{"formula": "quartz (silicon(IV) oxide)", "sg": "P3_221, trigonal", "case": "P–P complex (P_Si–P_Si), net spin moment: 1 μB for charge -1, 0 μB for charge -2, metastable defect configuration for charge -2", "xc": "HISS + one-dimensional multiphonon theory with HSE06 coupling", "remark": "one charge is never the lowest (negative U); it has rearranged away from the named sites; one vibration describes it poorly; the repulsion is overstated; depends on where the coupling is taken; such values missed their lab check badly, and real capture can be far faster", "electron capture cross-section σn at 300 K via direct multiphonon emission, defect charge q = -1 before capture [cm²]": 3.3e-24}
{"formula": "clean monoclinic HfO2(001)", "case": "ordered monolayer of the thiol C6HF5S (R-SH → RS* + H*, R = pentafluorophenyl, H* on a surface anion), molecules packed at 2.53 per nm², 2 to a cell", "xc": "rev-vdW-DF2", "remark": "this kind of calculation missed its lab check; such changes were mostly too negative; the surface may rebuild to a lower form; includes a rearrangement of the surface", "work function change upon coating (vacuum level shift, no band bending) [eV]": 0.56}